formula  symmetry  theory  remark  E_form [eV atom⁻¹]
MnCoGe  P-62m  MS-PBEl  doubtful: it includes the strain energy of another functional's geometry  -0.3
Y2TiLi6  P6/mmm, No. 191  DFT (PBEsol)  -  0.3
Ag7Mg  Fmmm, No. 69  DFT-LDA  doubtful: it includes the strain energy of another functional's geometry  -0.1
SrNiAgSi  R3m  DFT-LDA  doubtful: it includes the strain energy of another functional's geometry  -0.3
SrFeAl2  P21/m, No. 11  HSE06 hybrid DFT  -  -0.1
Ni3Bi2Te2  C2/m, No. 12  r2SCAN meta-GGA  -  -0.1
Ti8SiC3  R-3m, No. 166  SevenNet-l3i5 (machine-learned potential)  -  -0.5
YGaCu2O2Se2  P4mm, No. 99  r2SCAN meta-GGA  -  -1.4
BaCaCu8As4  C2/m, No. 12  MACE-MPA-0 (machine-learned potential)  -  -0.3
Ti3Cr3CN5  P3m1, No. 156  r²SCAN+rVV10  doubtful: it includes the strain energy of another functional's geometry  -1.3
wurtz-stannite Cu2ZnGeSe4  -  DFT (PBEsol)  -  -0.3
Mg2Sn2P3Sb  C2, No. 5  r2SCAN meta-GGA  -  -0.3
MnTaMoIr  P-43m, No. 215  rVV10  -  -0.2
Hf2MnFeIr2Al2  P-4m2, No. 115  rVV10  -  -0.7
Sc3Au2In  P4/mmm  DFT (PBEsol)  -  -0.7
PdNi2  P-3m1, No. 164  MACE-MPA-0 (machine-learned potential)  -  0.1
Ce2FeNiN  P4/mmm, No. 123  rMS-RPBEl  -  -0.4
InGaSSe  P3m1, No. 156  RPA@r²SCAN  doubtful: it includes the strain energy of another functional's geometry  -0.7
BeZrIrAl  P-43m, No. 215  DFT (PBEsol)  -  -0.5
ordered Pd2Al1.5Ga1.5  P2/c, No. 13  PET-OMAD-S (machine-learned potential)  -  -0.7
V2MoGe6  C222, No. 21  vdW-DF2  -  0.2
Sc6N  P-31m, No. 162  DFT-LDA  doubtful: it includes the strain energy of another functional's geometry  -0.6
BaCaNH  P63mc, No. 186  PBEsol+D3  -  -0.6
LaCuAuGa2  I-4m2, No. 119  PET-OMAD-S (machine-learned potential)  -  -0.5